DFT results

1. tungsten disilicide (WSi2), crystal surface cut parallel to the (3 2 -1) plane, C11b structure, unreconstructed, vicinal to (110), second lowest-energy edge termination in PBEsol at midway chemical potentials, whose least coordinated atom is Si with 5 neighbours, with 1 more Si atom per period than the crystal and its terraces would have: RPBE on rescaled PBEsol geometries (remark: not checked against measurements) electron work function 4.62 eV